According to r²SCAN, Tl2WO6 (Pbcn) has a calculated E_g of 1.9 eV.